First-principles data

transition-state theory on rev-vdW-DF2//r2SCAN+rVV10 predicts that the etch step (*O)SiF3 + NH3(g) → *OH + SiF3(NH2)(g) (NH3 breaking the last Si-O back bond; once the site has reacted with 2 HF) on hydroxylated (101) face of α-cristobalite (SiO2) bearing 4.9 Q³ silanols per nm² (in-plane cell area of 1.63 nm²) (remark: r2SCAN+rVV10 missed its lab check on barriers; a higher saddle may lie on the way; a lower path may exist) has a common logarithm of the rate in s⁻¹ per empty site for crossing the barrier from the gas at 1 Torr and 250 °C of -4.1, a common logarithm of the rate in s⁻¹ per empty site for crossing the barrier from the gas at 1 Torr and 600 °C of -1.8, a log10 of the forward rate constant (s⁻¹) at 25 °C, starting from the adsorbed reactant of -10.0, a log10 of the forward rate constant (s⁻¹) at 250 °C, starting from the adsorbed reactant of 0.0 and a log10 of the forward rate constant (s⁻¹) at 600 °C, starting from the adsorbed reactant of 5.3.

transition-state theory on HSE06-D3(BJ)//r2SCAN+rVV10 with a CCSD(T) cluster correction predicts that the etch step (*Si)(*SiH)2SiH + H2O(g) → (*Si)(*SiH)SiH(OH) + *SiH2 (H2O breaking the Si-Si chain bond) on Si(110), with one H on each top Si atom (1.25 nm² cell) (remark: r2SCAN+rVV10 missed its lab check on barriers) has a common logarithm of the rate in s⁻¹ per empty site for crossing the barrier from the gas at 1 Torr and 25 °C of -29.7, a common logarithm of the rate in s⁻¹ per empty site for crossing the barrier from the gas at 1 Torr and 250 °C of -15.9, a common logarithm of the rate in s⁻¹ per empty site for crossing the barrier from the gas at 1 Torr and 600 °C of -8.5 and a log10 of the forward rate constant (s⁻¹) at 25 °C, starting from the adsorbed reactant of -23.1.

transition-state theory on HSE06-D3(BJ)//r2SCAN+rVV10 gives the reaction C2H4(g) → C2H4* (addition to dangling bonds; one C atom bonds to each site) at neighbouring atoms of two dimers in one row (bare Ge and bare Ge) on bare Si(001)-2×1 surface (surface supercell of 2.36 nm²) (remark: r2SCAN+rVV10 missed its lab check on barriers; a state with two lone dangling bonds may have a lower, spin-polarized form) a lg(r/s⁻¹) per free surface site, gas → TS, 1 Torr, 400 °C of 4.4, a lg(r/s⁻¹) per free surface site, gas → TS, 1 Torr, 600 °C of 3.9, a lg(r/s⁻¹) per free surface site, gas → TS, 1 Torr, 800 °C of 3.6, a lg(r/s⁻¹) per free surface site, gas → TS, 1 Torr, 1000 °C of 3.4, a base-10 logarithm of the rate constant (s⁻¹) at 400 °C, with the adsorbed state as the initial state of 10.1 and a base-10 logarithm of the rate constant (s⁻¹) at 600 °C, with the adsorbed state as the initial state of 10.6.